Calculations on a neutral Li interstitial in β-Sn3N4 (P63/m) (28-atom cell, N-rich) with PBE+D3(BJ) (remark: doubtful: it includes the strain energy of another functional's geometry) yield a formation energy of -1.38 eV.

With r²SCAN, we obtain for In3GaAl4 (Pm) a density of electronic states g(E) within roughly 0.4 eV on either side of the Fermi level of 0.375 states/eV per atom.

Calculations on In substituting for Sn (10-fold site) in ZrTiSn2 (Pmn21) (1 in 16) with LDA yield a density of electronic states g(E) within roughly 0.4 eV on either side of the Fermi level of 0.556 states/eV per atom.

Calculations on the (100) facet of Ti$_{2}$GeSi$_{3}$ (#5) (8.4 Å thick film) with PET-OMat-S (machine-learned potential) yield a surface energy γ of 1.62 J/m2.

With SCAN, we obtain for the (110) facet of 3C-aluminum nitride (7.8 Å thick film) (remark: doubtful: it includes the strain energy of another functional's geometry) a surface energy γ of 2.50 J/m2.

With r²SCAN, we obtain for the (100) facet of Zr$_{3}$Si$_{2}$ (#127) (10.7 Å thick film) a density of electronic states g(E) within roughly 0.2 eV on either side of the Fermi level of 0.887 states/eV per atom.

Calculations on the (001) facet of rock-salt rubidium chloride (10.0 Å thick film) with MS2 (remark: doubtful: it includes the strain energy of another functional's geometry) yield a surface energy γ of 0.12 J/m2.

With r²SCAN, we obtain for Al6PAs5 (Pm) a theoretical energy gap of 1.70 eV.

Calculations on neutral $\mathrm{Pb_{Sn}}$ in TiSnPb$_{2}$O$_{6}$ (#99) (supercell of 40 atoms) with HSE06 yield a theoretical widest band gap in the vicinity of the Fermi level of 2.972 eV and a theoretical energy gap between occupied and unoccupied states of 2.972 eV.

Calculations on Al$_{5}$GaSb$_{5}$As (#6) with PBEsol yield an atomic volume of 28.1 A^3/atom.

Calculations on the (110) surface of MoGeSi (I4mm) (11.6 Å film) with PBE yield a mean nearest-neighbour distance of 2.584 Å, a slab thickness between the outermost nuclei of 9.494 Å and a min. internuclear distance of 2.514 Å.

With PET-OMat-S (machine-learned potential), we obtain for the (110) facet of Mo$_{4}$Ti (#87) (5.0 Å thick film) a surface energy γ of 3.07 J/m2.

With PBEsol, we obtain for Nb$_{4}$Ta$_{2}$O$_{15}$ (#8) (remark: doubtful) a CBM effective mass of 1.46 m_e.

Calculations on the (010) facet of NbTiZrN$_{3}$ (#44) (6.6 Å thick film) with WC yield a density of electronic states g(E) within roughly 0.2 eV on either side of the Fermi level of 0.358 states/eV per atom.

Calculations on a (001)-cut slab of molybdenum digermanide (roughly 8 angstroms thick) with PBEsol yield a density of electronic states g(E) within roughly 0.2 eV on either side of the Fermi level of 0.709 states/eV per atom.

With PBEsol, we obtain for $\mathrm{Ga_{Si}}$ (site 5 of 9) in GeSi$_{9}$ (#160) (sublattice concentration 1/36) (remark: doubtful) a net μ$_{spin}$ per cell of 0.465 μ_B and a maximum site-projected spin moment of 0.045 μ_B.

Calculations on the (0001) facet of quartz-type germanium dioxide (5.7 Å thick film) with PBEsol yield a mean nearest-neighbour distance of 1.721 Å, a slab thickness between the outermost nuclei of 4.818 Å and a min. internuclear distance of 1.656 Å.

With EAM (force field), we obtain for AgCo (#187) an atomic volume of 14.3 A^3/atom.

Calculations on $\mathrm{Al_{Ge}}$ in A15 niobium-germanium (sublattice concentration 1/8) with r²SCAN yield a substitution energy E$_{sub}$ of 0.41 eV.

With PBE, we obtain for neutral $\mathrm{V_{In}}$ (site 1 of 3) in AlIn$_{3}$O$_{6}$ (#146) (supercell of 40 atoms) a theoretical widest band gap in the vicinity of the Fermi level of 1.286 eV and a theoretical energy gap between occupied and unoccupied states of 0.119 eV.

Calculations on Pd$_{6}$Ge$_{2}$Si (#189) with PBE yield an atomic volume of 15.1 A^3/atom.

Calculations on $\mathrm{Cl_{Se}}$ in a sheet of germanium selenide (at an equibiaxial in-plane strain of -1%, 1 of every 16 replaced) with PBE+D3(BJ) (remark: doubtful: the moment doesn't fit the electron count, so bands are partly filled on this k-mesh) yield a net μ$_{spin}$ per cell of 0.511 μ_B and a maximum site-projected spin moment of 0.113 μ_B.

With LDA, we obtain for the (11-20) surface of HfSiC2 (R3m) (6.6 Å film) an E$_{vac}$ − E$_{CBM}$ of 3.36 eV.

With PBE+D3(BJ), we obtain for a 2D form of W$_{2}$SeTe$_{3}$ (#6) (thickness of 3 layers) a density of electronic states g(E) within roughly 0.2 eV on either side of the Fermi level of 0.200 states/eV per atom.